Task: estimate the hybrid DFT (HSE06) result for CdMgS2 (space group Cm).
Answer: formation energy from the elements -1.14 eV atom⁻¹

Task: estimate the DFT (r2SCAN) result for the (001) surface of HfFeGe (space group I4/mmm) (19.7 Å film).
Answer: surface energy per unit area 1.77 J m-2

Task: estimate the BLYP result for the (001) surface of InAlSe2 (space group C2/c) (9.8 Å film) (remark: doubtful: it includes the strain energy of another functional's geometry).
Answer: surface energy per unit area 0.30 J m-2

Q: What does DFT (r2SCAN) give for a (11-20)-oriented film of B4CaNb (about 8 Å thick, with Mg for the outermost Ca)?
A: The work function Φ is 4.39 eV.

Q: What does optB88-vdW give for In_{Sn} in NbS2Se2Sn (space group P-3m1) (1 in 4)?
A: The energy of substitution is 0.00 eV.

Q: What does r2SCAN+SOC give for Zr substituting for Ta in ScTaRuIr (space group F-43m) (1 in 8)?
A: The energy of substitution is -0.93 eV.

Task: estimate the r2SCAN+D3(BJ) result for a two-dimensional crystal of NbSeSi (space group P4/nmm) (2 layers).
Answer: average distance from each atom to its closest neighbor 2.584 Å, distance between the outermost atomic planes 15.81 Å and mean interlayer spacing ⟨d⟩ 9.370 Å

Q: What does DFT (LDA) give for a (10-10)-oriented surface of Al2MoTi3 (space group P-3m1) (7.7 Å film) (remark: doubtful: it includes the strain energy of another functional's geometry)?
A: The surface energy per unit area is 2.56 J m-2.

Task: estimate the DFT (PBEsol) result for Nb3TaW4 (space group I4mm).
Answer: formation energy from the elements -0.06 eV atom⁻¹

Task: estimate the AM05 result for v_{Ba}^{×} (14-fold site) in Ba2BiCa2OP (space group I4mm) (35-atom cell, from the pure elements) (remark: doubtful: it includes the strain energy of another functional's geometry).
Answer: formation energy 3.85 eV

Task: estimate the hybrid DFT (HSE06) result for a (11-20)-oriented surface of KLuO2 (space group P63/mmc) (8.4 Å film).
Answer: calculated min. direct gap 2.920 eV

Task: estimate the HISS result for C4HfNZr7 (space group R3m) (remark: doubtful: the average over energy may be far from the value at the Fermi level itself, and can even change the other way).
Answer: near-Fermi-level density of states (DOS, window half-width ≈ 0.4 eV) 0.256 states/eV per atom

Q: What does DFT (PBEsol) give for Cd2S3SeZn2 (space group R3m)?
A: The formation energy from the elements is -0.68 eV atom⁻¹.

Q: What does r2SCAN+D3(BJ) give for Hf2Se4Te6Zr3 (space group Cm)?
A: The mean interlayer spacing ⟨d⟩ is 6.603 Å.

Task: estimate the MS0 result for a (1 1 0)-oriented surface of Al2NiPt (space group Fm-3m) (10.5 Å film).
Answer: calculated band gap 0.00 eV

Q: What does DFT (PBEsol) give for BaAuSn (space group Imm2)?
A: The lowest Γ-point phonon frequency excluding acoustic modes (imaginary reported as negative) is 43.99 cm⁻¹.

Q: What does hybrid DFT (HSE06) give for a (1 0 0)-oriented surface of Ga3RhSr (space group I4mm) (6.5 Å film)?
A: The work function Φ is 3.58 eV.

Task: estimate the hybrid DFT (HSE06) result for v_{Se}^{×} (site 2 of 2) in S3Se2TeZn6 (space group P3m1) (36-atom cell, from the pure elements).
Answer: formation energy 3.92 eV

Task: estimate the PBE0 result for Sn_{Ga} (site 2 of 3) in Ag3AlGa2Se6 (space group I-4) (1 in 4) (remark: doubtful: a missing or small moment may come from starting with too little spin, or none).
Answer: calculated widest DOS gap near the Fermi level EF 0.974 eV, calculated energy gap between occupied and unoccupied states 0.000 eV, net spin magnetization integrated over the cell 0.000 μ_B and highest spin moment of any atom 0.000 μ_B

Q: What does r2SCAN+D4 give for S_{F} (site 1 of 3) in Au2F8Mg (space group C2/m) (1 in 24) (remark: doubtful: it includes the strain energy of another functional's geometry)?
A: The energy of substitution is 3.66 eV.

Q: What does DFT (PBEsol) give for Co5PtNi2 (space group Cm)?
A: The V/N is 11.1 Å3/atom.

Task: estimate the DFT (r2SCAN) result for Ca_{Mg} in magnesium germanium diphosphide (MgGeP2) (space group I-42d) (1 in 8).
Answer: length of lattice vector a 5.844 Å, c-axis length 10.50 Å, avg. dopant–NN distance (4 neighbors) 2.718 Å and per-atom volume change ΔV/V0 1.905 %

Task: estimate the MACE-MPA-0 (machine-learned potential) result for MgTiZr2 (space group P4/mmm).
Answer: lowest Γ-point phonon frequency excluding acoustic modes (imaginary reported as negative) 103.3 cm⁻¹

Task: estimate the r2SCAN+D3(BJ) result for a two-dimensional crystal of HfPt2S3Se3 (space group Cm) (3 layers).
Answer: electron band mass 0.77 m_0

Task: estimate the DFT (r2SCAN) result for a (0 1 0)-oriented surface of HgPb5Te6 (space group C2/m) (13.5 Å film).
Answer: average distance from each atom to its closest neighbor 2.976 Å, film thickness (nucleus to nucleus) 12.11 Å and closest atom–atom distance 2.673 Å

Task: estimate the HISS result for Ga_{Al} in AlCu2Se4Zn (space group I-42m) (1 in 4).
Answer: near-Fermi-level density of states (DOS, window half-width ≈ 0.4 eV) 0.390 states/eV per atom

Task: estimate the SOGGA result for La3NiInSbS6 (space group P1) (close pair) (remark: not the ground state; doubtful: it includes the strain energy of another functional's geometry).
Answer: E_int of the pair (< 0 for attraction) -2.475 eV

Q: What does hybrid DFT (HSE06) give for Mg2HgSe3 (space group Cc)?
A: The closest atom–atom distance is 2.575 Å.

Q: What does HSE12s give for Pt substituting for Ag (next to 8 Ag and 4 Sn) in Ag7In2Ga2Sn (space group Cmmm) (1 in 14)?
A: The near-Fermi-level density of states (DOS, window half-width ≈ 0.4 eV) is 0.273 states/eV per atom.

Q: What does BLYP give for ThCr2Si2-type Co2Si2Sr?
A: The near-Fermi-level density of states (DOS, window half-width ≈ 0.2 eV) is 0.440 states/eV per atom.

Task: estimate the vdW-DF-cx result for Ta_{Hf}^{×} (next to 4 C and 2 N) in C3Hf2NTa2 (space group Pmmm) (32-atom cell).
Answer: near-Fermi-level density of states (DOS, window half-width ≈ 0.4 eV) 0.255 states/eV per atom

Task: estimate the TASK result for GaSc5Te4 (space group I4/m).
Answer: near-Fermi-level density of states (DOS, window half-width ≈ 0.4 eV) 0.460 states/eV per atom